Mg4SiS6 (space group Cc, monoclinic) / DFT-r2SCAN / valence-band separation Ev1 − Ev2 0.00 eV
C12H13Cl3O (space group P2_1, monoclinic) / r2SCAN+rVV10 / valence-band separation Ev1 − Ev2 0.00 eV
NaAlSi3O8 (space group P-1) / DFT-r2SCAN / valence-band separation Ev1 − Ev2 0.00 eV
Y3BS6 (space group Cmc21) / DFT-r2SCAN / valence-band separation Ev1 − Ev2 0.00 eV
AlLiOS (space group Pmc2_1, orthorhombic) / DFT-r2SCAN / valence-band separation Ev1 − Ev2 0.00 eV
SnCs2GeBr6 (space group Fm-3m, cubic) / r2SCAN+rVV10 / valence-band separation Ev1 − Ev2 2.65 eV
KRhSe2O8 (space group R-3, rhombohedral) / DFT-r2SCAN / valence-band separation Ev1 − Ev2 0.31 eV
AlSrH4I (space group C2/m, monoclinic) / DFT-r2SCAN / valence-band separation Ev1 − Ev2 0.41 eV
Na10O3Cl4 (space group I4/mmm, tetragonal) / DFT-r2SCAN / valence-band separation Ev1 − Ev2 0.00 eV
CsGeF5 (space group Imma, orthorhombic) / DFT-r2SCAN / valence-band separation Ev1 − Ev2 0.02 eV
UNa6O6 (space group R-3, rhombohedral) / DFT-r2SCAN / valence-band separation Ev1 − Ev2 0.00 eV
Cu4Zr7S16 (space group R3m) / DFT-r2SCAN / valence-band separation Ev1 − Ev2 0.00 eV
Zn3B7O13Cl (space group R3c, rhombohedral) / DFT-r2SCAN / valence-band separation Ev1 − Ev2 0.00 eV
NpCe2Na3N6 (space group C2/m, monoclinic) / DFT-r2SCAN / valence-band separation Ev1 − Ev2 0.11 eV
nepheline (Al4Na3KSi4O16) / DFT-r2SCAN / valence-band separation Ev1 − Ev2 0.00 eV
C11H8BrN3O3 (space group P2_1, monoclinic) / r2SCAN+rVV10 / valence-band separation Ev1 − Ev2 0.00 eV